Computed values

compound & method & remark & standard deviation over sites beside voids of the effective correlation energy U [eV] \\
\hline
an interstitial O2 molecule in amorphous In-Ga-Zn oxide (In:Ga:Zn = 5:1:3) & HSE06 hybrid DFT & a learned potential made the glass; not checked against measurements, and a related check on crystals missed & 0.31 \\